Calculated properties

Calculations on ordered ZrS0.5Se1.25Te0.25 [P3m1] (-0.5% biaxial strain in the (0001) plane) with HSE06+D3(BJ) yield a near-Fermi-level density of states (DOS, window half-width ≈ 0.4 eV) of 0.150 states/eV per atom.